* Ge4SiS6 (Cc): r2SCAN+rVV10 formation energy from the elements -0.30 eV/atom
* AcBiO₄ (Cmcm): HSE formation energy from the elements -1.89 eV/atom
* Cs2HgSiTe4 (Fddd): r2SCAN+rVV10 formation energy from the elements -0.69 eV/atom
* Ca₂Cu₅O₁₀Tm₂ (P2₁/c): r2SCAN+U formation energy from the elements -2.17 eV/atom